When Va_Sb^0 in Cu2MnSbS4 (I-42m, No. 121) (32 atoms/cell) is calculated with PBEsol+DMFT, the maximum dynamically screened moment of a d shell in the paramagnetic state is 4.339 μB and the largest equal-time local magnetic moment of any d shell is 4.403 μB. When ordered WSe0.25S1.75 (Cm, No. 8) is calculated with HSE06+D3(BJ), the calculated VBM–CBM gap is 1.5 eV. When the Ti2Co2Pd(1 0 1) surface (P4/mbm, No. 127) (5.3 Å thick) is calculated with r2SCAN, the density of states within about 0.2 eV of the Fermi energy is 0.702 states/eV per atom. When a sheet of Ca2PbI6 (P-31m) (3 layers) is calculated with vdW-DF3-opt1, the calculated VBM–CBM gap is 3.3 eV. We ran PBEsol on the (100) surface of CaMnRuSi2 (I-4m2) (4.0 Å film) and found that its E_vac − EF is 3.7 eV. We ran HSE06 on Ca3Ni2Zn2Sb4 (P-3m1, No. 164) and found that its density of states within about 0.4 eV of the Fermi energy is 0.423 states/eV per atom. When a neutral V-on-Rh antisite (site 3 of 3) in V3Rh5 (Amm2) (32-atom cell) is calculated with r2SCAN (remark: doubtful: a missing or small moment may come from starting with too little spin, or none), the density of states within about 0.4 eV of the Fermi energy is 1.014 states/eV per atom. When the SnPtO4(1 0 0) surface (Cmmm, No. 65) (9.8 Å thick) is calculated with HSE06, the calculated minimum direct band gap is 0.651 eV. We ran BLYP on a neutral Ni vacancy (14-fold site) in IrCoNi2Al4 (I4mm) (32-atom cell) and found that its density of states within about 0.4 eV of the Fermi energy is 0.499 states/eV per atom, its spin polarisation near the Fermi level is -0.74 %, its net μ_spin per cell is 0.406 μB and its largest on-site spin moment is 0.267 μB. We ran SG4 on Va_Mo^0 (site 1 of 3) in TaMo3Se7Te (P3m1, No. 156) (pure-element reservoirs, 36-atom supercell) (remark: doubtful: it includes the strain energy of another functional's geometry) and found that its formation energy is 4.2 eV. When the FePd3(11-20) surface (R-3m, No. 166) (5.4 Å thick) is calculated with r2SCAN, the calculated VBM–CBM gap is 0.0 eV. Measurements on bulk FePd3 (Pm-3m) find a band gap of 0 eV (a metal, no gap). When the TiCo2Al2(11-20) surface (R3m, No. 160) (6.9 Å thick) is calculated with r2SCAN, the calculated VBM–CBM gap is 0.0 eV. When Sr_La^0 (site 1 of 2) in Sr3La3Si4 (C2, No. 5) (pure-element reservoirs, 30-atom supercell) is calculated with r2SCAN, the formation energy is 0.8 eV. We ran r²SCAN+D3(BJ) on a nanosheet of CuSO4 (P2_1/m, No. 11) (2L) (remark: not the ground state) and found that its cleavage energy is 0.3 J m-2. When the YAlCO(11-20) surface (P6_3mc, No. 186) (6.9 Å thick) is calculated with r2SCAN, the conduction band minimum below the vacuum level is 1.7 eV. We ran r2SCAN on Zn_In in ordered In0.5Ga0.5Sb (P3m1, No. 156) (1 in every 9 substituted) and found that its a-axis lattice constant is 4.445 Å, its c is 7.359 Å, its mean dopant–neighbour distance over the 4 closest atoms is 2.624 Å and its relative change in volume per atom is -1.874 %. We ran r2SCAN on Al_Zn in ordered Hg0.6Zn0.4Te (F222, No. 22) (1 in every 6 substituted) and found that its a-axis lattice constant is 6.379 Å, its unit-cell edge length b is 6.372 Å, its c is 32.50 Å, its mean dopant–neighbour distance over the 4 closest atoms is 2.668 Å and its relative change in volume per atom is 1.455 %. We ran optB88-vdW on the Pd2Au2Cu(1 1 0) surface (C2/m, No. 12) (3.5 Å thick) (remark: doubtful: it includes the strain energy of another functional's geometry) and found that its surface energy γ is 1.6 J m-2. When Fe_Nb^0 in NbFeNiGa (I-4m2, No. 119) (32 atoms/cell) is calculated with mBEEF (remark: doubtful: the cells may be in different spin or electronic states, so their differences needn't come from the stated change), the density of states within about 0.4 eV of the Fermi energy is 0.679 states/eV per atom and the net μ_spin per cell is 11.98 μB. We ran PBEsol on In_Mg in MgV2O4 (I4_1/amd, No. 141) (1 in every 4 substituted) (remark: not the ground state) and found that its substitutional energy is 4.0 eV. We ran HSE06+D3(BJ) on NbNi2Te2Se (P2_1/m, No. 11) and found that its calculated VBM–CBM gap is 0.0 eV. When Ga7N2P2As3 (P1) is calculated with LDA, the calculated largest eigenvalue gap in the neighborhood of the Fermi level is 0.225 eV and the calculated occupied-unoccupied gap is 0.225 eV. We ran PET-OMat-S (machine-learned potential) on C_i^0 in SrAgSi (P6_3/mmc, No. 194) (pure-element reservoirs, 24-atom supercell) and found that its formation energy is 2.2 eV. When a sheet of Ga6Te4SeS is calculated with LDA (remark: doubtful), the valence band maximum below the vacuum level is 5.5 eV.